Computed values

- trigonal Ag2 Hf1 O8 P2 (space group P3̄, #147), hole carriers: HSE06 + SOC (remark: The holes are so heavy that they may hop rather than move in bands, which the calculation assumes) maximum S²σ/τ at 300 K 17 ×10¹⁰ W/(m K² s), maximum S²σ/τ at 600 K 16 ×10¹⁰ W/(m K² s), maximum S²σ/τ at 900 K 13 ×10¹⁰ W/(m K² s)
- orthorhombic Ba1 Sn2 Sr3 (space group Pmc2₁, #26), hole carriers: r²SCAN + SOC (remark: The undoped crystal's own electrons and holes change the coefficient by 10 μV/K or more up to 10¹⁹ per cm³ at 600 K and up to 10²⁰ at 900 K, and the second set's often at heavier doping and lower temperature too. Those values, of which some even have their sign reversed, hang on the gap, and on giving electrons and holes the same relaxation time. r2SCAN usually makes a gap too narrow) maximum S²σ/τ at 900 K 18 ×10¹⁰ W/(m K² s)